{"compound": "OH-terminated α-quartz SiO₂(0001) (9.7 geminal silanols/nm²)", "system": "etch step (*O)2SiF2 + HCOOH(g) → (*O)SiF2(OCHO) + *OH (HCOOH breaking the Si-O back bond), cell area 1.44 nm²", "method": "RPBE//r2SCAN+rVV10", "remark": "r2SCAN+rVV10 missed its lab check on barriers", "activation barrier (from the adsorbed state) [eV]": 2.23, "transition-state energy (relative to the separated reactants) [eV]": 2.01, "reverse barrier [eV]": 0.60}
{"compound": "CH₃N(CH₃)CH₂C(CH₃)O on the Ni/Si-terminated (111) surface of NiSi", "method": "rev-vdW-DF2", "zero-point energy change on adsorption [eV]": 0.11, "net Bader charge on the adsorbate [e]": -1.41, "work function change on adsorption (one adsorbate per 1.16 nm²) [eV]": -1.22, "highest harmonic wavenumber of the adsorbate [cm-1]": 3064}
{"compound": "monoclinic HfO₂", "system": "hafnium-site ruthenium (Ru(Hf)), total spin moment of 2 μB in the +2 charge state and 3 μB in the +1 charge state", "method": "HSE", "remark": "a lower electronic state was found; the host also self-traps holes; such barriers missed their lab check, and real ones can be far lower", "classical capture barrier from the configuration-coordinate curves (hole capture at charge +1) [eV]": 0.15}
{"compound": "single hydrogen atom at an oxygen vacancy site in amorphous In-Ga-Zn oxide, cation ratio In:Ga:Zn = 1:1:2", "system": "charge +1, H coordinated by 2 Zn (1.69 Å, 1.72 Å), nearest-neighbour O of H at 2.60 Å", "method": "r²SCAN", "remark": "a learned potential made the glass; this method's wavenumbers just missed their lab check", "highest harmonic wavenumber of H [cm-1]": 1484, "Bader charge of H [e]": -0.46}
{"compound": "the reaction Ti(CH3CH(CH3)O)4(g) + 5 Al(CH3)3(g) → TiAl(s) + 4 Al(CH3CH(CH3)O)(CH3)2(g) + 7/3 CH3CCH(g) + 35/6 H2(g)", "method": "ωB97M(2) with measured sublimation enthalpies and rev-vdW-DF2's formation energy of the solid", "remark": "the same calculation in ωB97M-V missed its lab check", "reaction enthalpy at 298 K [eV]": 5.67}
{"compound": "CCHC(C)O adsorbed on Mo(321)", "method": "RPBE//rev-vdW-DF2", "remark": "the same calculation in rev-vdW-DF2 missed its lab check", "formation energy (against CH4(g), H2O(g) and H2(g)) [eV]": 4.62}
{"compound": "FeSi-type RuSi", "system": "chlorine interstitial defect (Clᵢ)", "method": "r²SCAN", "Bader charge of the Cl atom (defect charge +1) [e]": -0.89}
{"compound": "Nb_3 cluster on the clean TiN(100) surface", "system": "most stable isomer lying flat on the surface", "method": "r2SCAN+rVV10", "shortest Nb-Nb distance within the cluster [Å]": 2.44, "shortest distance to a surface N atom [Å]": 2.05, "net Bader charge on the cluster [e]": 0.53, "net Hirshfeld spin moment on the cluster [μB]": 1.3, "adhesion energy against the free cluster frozen in this shape (positive if bound) [eV]": 8.00}
{"compound": "clean NiAl(110) slab", "system": "C atom (bonded to 3 F and C) of intact adsorbed CF3COOH, at a coverage of 1.08/nm²", "method": "r2SCAN on r2SCAN+rVV10 geometries", "Bader charge of C (ground state) [e]": 1.82, "Bader charge of C (with the core hole, counting its charge) [e]": 0.86, "adsorbate's gain of Bader electrons with the core hole (which overstates the charge transfer)": 0.51}
{"compound": "Si(100)-(2×1), with one Cl on each dimer atom", "system": "etch step (*Ge)SiCl3 + *Ge-Cl → *Ge-*Ge + SiCl4(g) (SiCl4 leaving, with a neighbour's Cl; once the site has reacted with 2 Cl2; Ge in place of three of the site's Si neighbours), 1.18 nm² cell", "method": "r2SCAN+rVV10", "remark": "this method missed its lab check on barriers; includes the strain of a crowded layer", "activation barrier [eV]": 0.40}
{"compound": "gas-phase reaction Al(C2H5)2Br → Al(C2H5)2 + Br", "method": "r2SCAN-D4//PBE0-D3(BJ)", "remark": "not checked against measurements", "reaction enthalpy at 298 K [kJ/mol]": 438.0}
{"compound": "RhHCl⁻ formation by electron attachment to gas-phase RhHCl₂ with loss of a neutral chlorine atom", "method": "B2GP-PLYP-D3(BJ)//ωB97X-D3(BJ)", "remark": "not checked against measurements; a ground state's spin is unsure", "thermochemical threshold energy at 0 K [eV]": 0.67}
{"compound": "antipolar orthorhombic (Pbca) ZrO2 with Nb on 12.5% of the cation sites and N on 6.25% of the anion sites", "system": "stress-free, one quasi-random Zr28Nb4O60N4 cell", "method": "r2SCAN+rVV10", "volume per cation site [Å³]": 33.34}
{"compound": "cubic Ag", "space_group": "Fm3̄m", "method": "PBEsol on rescaled r2SCAN geometries", "remark": "not checked against measurements", "bulk ballistic conductance per area at 300 K (along [1-21]) [×10¹⁵ S/m²]": 0.886}
{"compound": "reaction Hf(N(CH3)2)(NH)* → Hf(N(CH3)2)N* + H* on Hf/N-terminated HfN(100)", "method": "r2SCAN+rVV10//rev-vdW-DF2", "remark": "this method puts whole depositions too far uphill; the program warned about an electronic state", "reaction energy (each species adsorbed separately) [eV]": 0.32}
{"compound": "a-In–Ga–Zn–O with cation ratio In:Ga:Zn = 1:4:1", "system": "O atom (bonded to 1 In and 2 Ga; 3.42 Å from the defect) at an O vacancy (charge +2; the missing O was bonded to 1 In and 2 Ga; nearest metals Ga at 2.4 Å, In at 2.5 Å, Ga at 2.9 Å, Ga at 2.9 Å and Ga at 3.3 Å)", "method": "LAK on r2SCAN geometries", "remark": "such values missed their lab check; a learned potential made the glass", "quadrupole coupling C_Q of ¹⁷O [MHz]": 5.16}